Computed values

formula & symmetry & case & method & EA [eV] \\
\hline
SrSnS₂(110) surface & No. 31 & 11.7-Å-thick slab & optB86b-vdW & 2.96 \\